Computed values

Calculations on an La_Hf–V_O pair at the 180° domain wall lying in the (110) plane of the polar o-phase (Pca2₁) of Hf0.5Zr0.5O2 (with the tetragonal pattern reversed and the polar layers in register, cations ordered in planes that alternate along c, charge +1, defect at (0, 0, 0) and (0.25, -0.25, -0.25) of the non-polar parent's cell, 3-fold O site, one defect per 74 Å² of wall) with PBEsol on r²SCAN+rVV10 geometries (remark: not checked against measurements; the defect changes its form as the wall passes; uncorrected for its images' field, which can attract the wall) yield a size of its energy difference between the two domains of 0.220 eV.